Simulation summary

Sc4O5 in I4/m, (130) surface / r²SCAN / work function 2.22 eV